At the LDA level, tetragonal InZrCN (P4/mmm, #123) (remark: doubtful: it includes the strain energy of another functional's geometry) shows a formation energy per atom of -0.3 eV/atom.